{"compound": "gas-phase reaction SiMe3(NEt2) → SiMe2(NEt2) + Me", "method": "a collision-limit estimate on CCSD(T)//PBE0-D3(BJ)", "remark": "not checked against measurements", "log10 of an upper bound on the high-pressure rate constant in s⁻¹ (200 °C)": -22.8, "log10 of an upper bound on the high-pressure rate constant in s⁻¹ (300 °C)": -15.6, "log10 of an upper bound on the high-pressure rate constant in s⁻¹ (400 °C)": -10.6}
{"compound": "Ta", "space_group": "No. 229", "system": "H diffusing interstitially, path: the lowest for long-range travel", "method": "r2SCAN", "migration barrier [eV]": 0.19}
{"compound": "the gas-phase dissociation SO2H2 → HSO2 + H", "method": "PBE0-D3(BJ)//ωB97X-D3(BJ)", "remark": "not checked against measurements", "bond dissociation energy at 0 K [eV]": 2.83}
{"compound": "amorphous In-Ga-Zn oxide (In:Ga:Zn = 1:1:2)", "system": "In atom (neighbours O at 2.06, 2.08, 2.14 and 2.26 Å; nearest metal Zn at 2.99 Å; 3.03 Å from the defect) with the most spin in its sphere at an O vacancy holding one H (charge 0; as H on metal; the missing O was bonded to 1 In and 2 Zn; nearest metals Zn at 1.8 Å, Zn at 2.2 Å, Zn at 2.8 Å, In at 3.0 Å and Zn at 3.3 Å)", "method": "HSE06 on r2SCAN geometries", "remark": "a learned potential made the glass; it may ionize in a larger cell; this form is never the stable one in HSE06", "net s spin on the atom (in its PAW sphere) [electrons]": 0.094, "net p spin on the atom (in its PAW sphere) [electrons]": 0.060, "net d spin on the atom (in its PAW sphere) [electrons]": 0.019}